Computed values

## trigonal Sr2Bi2S5 (space group P-3m1), (0001) surface plane
r2SCAN+rVV10 results
ionization potential (IP): 6.91 eV